Calculated properties

PBE predicts that Ag2Al3 (P-3m1) has a density of states within about 0.2 eV of the Fermi level of 0.358 states/eV per atom.